Simulation summary

V_O with added H near the a-HfO2/a-SiO2 interface (depth in a-HfO2 = 5.5 Å, relative to interface 1) was studied in HSE06 (remark: one site in one model; a metastable level; the passivant doesn't stay bonded at the defect; this method missed its lab check), where its E(+3/+2) − E_V, with E_V of amorphous HfO2 equals 4.00 eV and its E(+2/+1) − E_V, with E_V of amorphous HfO2 equals 1.87 eV. an O vacancy near the interface of amorphous HfO2 on amorphous Al2O3 (1.9 Å into the amorphous HfO2 from interface 1) was studied in HSE06 (remark: one site in one model; a metastable level; the glass itself may hold the carrier; the defect moves or rebonds away from this site; a lower structure may be missing; this method missed its lab check), where its E(+2/+1) − E_V, with E_V of amorphous HfO2 equals 5.55 eV.